{"formula": "C54 TiSi2 (113) twin boundary with Sn substituting for Si", "case": "1.4 solute atoms per nm², with a the shortest axis and c the longest", "xc": "DFT-PBEsol", "remark": "not checked against measurements", "segregation energy from the same sort of site in bulk TiSi2 (negative if bound) (most stable site) [eV]": -1.04}